Simulation summary

Formula  Space group  System  Theory  Remark  Tensile surface stress averaged over directions [N/m]
AsCa2NZn  P21/m, no. 11  (100) facet, outermost layer CaN, subsurface Ca  r²SCAN  -  1.4
PtZn5Zr  P4/mmm, no. 123  (100) facet, outermost layer a half layer of Zn, subsurface ZrPtZn2  r²SCAN  -  -0.9
AgAuO4Sr2  C2/m, no. 12  (201) facet, outermost layer O, subsurface Sr2AgAuO2  r²SCAN  -  0.6
B4LaOs4  P42/n, no. 86  (001) facet, outermost layer Os2B2, subsurface La  r²SCAN  -  2.8
Ca5Al2Bi6  Pbam  (010) surface, ending in half a plane of CaBi2 over Ca  r²SCAN+rVV10  -  0.7
NdNbO4  C2/c  (110) surface, ending in NdO over O  r²SCAN  4f levels left out  1.5
Ca2CdPt2  Immm, no. 71  (011) facet, outermost layer a half layer of Cd, subsurface Pt  r²SCAN  -  0.9
Cu2InTb2  P4/mbm, no. 127  (100) facet, outermost layer Tb, subsurface Cu  r²SCAN  -  0.8
cubic As3Yb4  -  (100) facet, outermost layer a half layer of As, subsurface 2 Yb  r²SCAN+rVV10  -  0.5
Cu2O  Cmcm  (010) surface, ending in Cu over O  r²SCAN  -  0.1
Tl2MnF5·H2O  Cmcm, no. 63  (010) facet, outermost layer 2 F, subsurface 2 Tl  r²SCAN+U+rVV10  -  0.4
In2OY4  P21/m, no. 11  (010) facet, outermost layer a half layer of Y, subsurface Y2In2O  r²SCAN  -  0.0
S3SiSr  C2/m, no. 12  (001) facet, outermost layer SrS3, subsurface 2 Si  r²SCAN  -  0.3
SbSc2Se  Pmmn, no. 59  (101) facet, outermost layer SbSe, subsurface 2 Sc  r²SCAN  -  0.3
MgAl2Si2  P-3m1  (10-10) surface, ending in half a plane of Mg over AlSi  r²SCAN  -  -0.2
Mg(ClO4)2·2H2O  C2/m, no. 12  (20-1) facet, outermost layer 2 H, subsurface O  r²SCAN+rVV10  -  0.2
Cu2F5Ni  Cmcm, no. 63  (010) facet, outermost layer 2 F, subsurface 2 Cu  r²SCAN  -  0.0
C18H28Cl4N4O10S2Zn  P-1, no. 2  (010) facet, outermost layer 2 H (out of 3 H), subsurface H (out of 3 H) and H  r²SCAN+rVV10  -  0.1
C2H12F6N2O6P2U2  P-1, no. 2  (-111) facet, outermost layer H, subsurface HF  r²SCAN+rVV10  -  0.4
C14 Laves phase Fe2Ti  P63/mmc, no. 194  (10-11) facet, outermost layer a half layer of Fe, subsurface TiFe  r²SCAN  -  1.6
SrSbF5  Pbcm  (100) surface, ending in 2 F over Sb  r²SCAN  -  0.7
F2NiS6  C2/m, no. 12  (010) facet, outermost layer F, subsurface 2 S  r²SCAN+rVV10  -  0.2
AuGe2In3Yb3  P-62m, no. 189  (10-10) facet, outermost layer Yb, subsurface Ge  r²SCAN  -  1.1
full-Heusler Co2CrGa  -  (111) facet, outermost layer a half layer of Ga, subsurface Co  r²SCAN  -  1.2
layered hexagonal MgMoN2  -  (0001) facet, outermost layer a half layer of Mg, subsurface N  r²SCAN  -  -0.6
Rh2Si2Tb  I4/mmm, no. 139  (001) facet, outermost layer a half layer of Tb, subsurface Si  r²SCAN  -  0.6
O3SrV  P21/m, no. 11  (010) facet, outermost layer O3SrV, subsurface O3SrV  r²SCAN+U  -  0.6
VP4  C2/c  (010) surface, ending in 2 P over 2 P and V  r²SCAN  -  2.3
Bi3Th5  P63/mcm, no. 193  (10-11) facet, outermost layer a half layer of Th, subsurface Bi, Th, ThBi, Th, Bi, 2 Th and Bi  r²SCAN+rVV10  -  1.8
BSn3Zr5  P63/mcm, no. 193  (11-20) facet, outermost layer Zr, subsurface 2 Sn  r²SCAN  -  1.6
CaLa2Se3  P-3m1  (10-10) surface, ending in half a plane of CaSe over LaSe  r²SCAN+rVV10  -  0.5
ErGaIr  Pnma, no. 62  (100) facet, outermost layer Er, subsurface Ga  r²SCAN  -  1.9